DFT results

indium gallium zinc oxide in R3m, rhombohedral, substitutional vanadium impurity at the zinc site, ordered model, q = +3, n_def = 1×10²⁰ cm⁻³, without phonon-carrier scattering by r2SCAN + T-matrix and Boltzmann transport (remark: this method missed its lab check on dopants that give free carriers; the real, disordered material conducts heat much less well) -> average inverse relaxation time for phonon-defect scattering at 1.5 THz (mass term only) 0.027 ns⁻¹